Calculated properties

Q: What does DFT (r2SCAN) give for Ca2Y3Pt2 (C2/m)?
A: The reflectance (450 nm) is 46 %, the reflectance (550 nm) is 56 %, the reflectance (633 nm) is 59 % and the reflectance (650 nm) is 59 %.

Task: estimate the r2SCAN+U+rVV10 result for NiS2O6F2 (P-3).
Answer: hole mass (in the ab plane) 2.0 m_e

Task: estimate the DFT (r2SCAN) result for hexagonal WCo2RuP4 (P-6m2, no. 187).
Answer: mean Bader charge (W) 1.03 e, mean Bader charge (Co) 0.21 e, mean Bader charge (Ru) 0.15 e and mean Bader charge (P) -0.40 e

Task: estimate the DFT (r2SCAN) result for ScZr12In3 (P4/mmm).
Answer: mean Bader basin volume (Sc) 13.3 Å³, mean Bader basin volume (Zr) 21.9 Å³ and mean Bader basin volume (In) 28.8 Å³